Computed values

wurtzite indium antimonide by r2SCAN (remark: doubtful: it includes the strain energy of another functional's geometry) -> relative energy vs. the sphalerite-type polymorph 8.91 meV per atom
wurtzite BeS [P63mc] by r2SCAN -> relative energy vs. the sphalerite-type polymorph 7.56 meV per atom
wurtzite boron arsenide by GFN1-xTB (tight binding) -> relative energy vs. the sphalerite-type polymorph 17.00 meV per atom
B8 magnesium telluride by MACE-MPA-0 (machine-learned potential) -> relative energy vs. the sphalerite-type polymorph 49.82 meV per atom
NaCl-type aluminum arsenide by GFN1-xTB (tight binding) -> relative energy vs. the sphalerite-type polymorph -87.63 meV per atom
wurtzite cadmium sulphide by PBE -> relative energy vs. the sphalerite-type polymorph -1.19 meV per atom
BCT-zinc oxide by SevenNet-l3i5 (machine-learned potential) -> relative energy vs. the sphalerite-type polymorph 19.50 meV per atom
BP [P63/mmc] by PW91 (remark: doubtful: it includes the strain energy of another functional's geometry) -> relative energy vs. the sphalerite-type polymorph 1224 meV per atom